Computed values

[DFT (r2SCAN)] PbSnTe2 (P4/mmm): Hill shear modulus = 28.12 GPa, VRH Young's modulus = 69.34 GPa, elastic constant C11 = 79.14 GPa, elastic constant C12 = 45.87 GPa, elastic constant C13 = 4.77 GPa
[DFT (r2SCAN)] InAlAsSb (No. 123): density of states N(E) averaged over approximately E_F ± 0.2 eV = 0.541 states/eV per atom, average band velocity magnitude at E_F = 6.997 10⁵ m/s
[PET-OMAD-S (machine-learned potential)] Zr2Ir (No. 140): cell volume per atom = 19.6 Å3/atom
[DFT (r2SCAN)] HfNiAgAl (No. 216), at the lattice parameters of TiNiAgAl: density of states N(E) averaged over approximately E_F ± 0.2 eV = 0.376 states/eV per atom, average band velocity magnitude at E_F = 3.193 10⁵ m/s, highest spin moment of any atom = 0.000 μB
[mTASK] ReSeTe (No. 2): conduction-band effective mass = 2.12 m_0
[DFT (PBEsol)] CeY3Rh4P4 (No. 5), +2% (001) biaxial strain, out-of-plane dimension fixed (remark: doubtful: the average over energy may be far from the value at the Fermi level itself, and can even change the other way): density of states N(E) averaged over approximately E_F ± 0.4 eV = 1.014 states/eV per atom
[PBEsol+SOC] BaCoO2 (No. 129) (remark: not the ground state): net magnetic moment μ = 0.74 μB/atom
[r2SCAN+D3(BJ)] CuSnO2 (No. 12), -4.5% (010) biaxial strain, out-of-plane dimension fixed: highest spin moment of any atom = 0.612 μB, average in-plane stress (tensile positive) = -6.528 GPa
[SG4] In5Ga2As7 (No. 160) (remark: without LO-TO splitting): highest optical phonon frequency at Γ = 252 cm-1
[MACE-MPA-0+D3(BJ) (machine-learned potential)] tricalcium aluminate (No. 139): wavenumber of the lowest-lying optical phonon at the Brillouin zone centre (negative if imaginary) = 128.1 cm-1
[DFT (r2SCAN)] In2TiF6 (No. 164): formation energy from the elements = -2.88 eV per atom
[DFT (r2SCAN)] germanium dioxide (No. 12): conduction-band effective mass = 0.53 m_0